| Compound | Symmetry | Functional | D(EF) [per eV per atom] |
|---|---|---|---|
| Rh2Pt3Sn | Fddd | DFT-r2SCAN | 0.91 |
| Mg4AgZn2 | R-3m | DFT-r2SCAN | 0.31 |
| La5Ru2Au2 | Cmce | DFT-r2SCAN | 0.52 |
| In3Te | Imm2 | r²SCAN+rVV10 | 0.31 |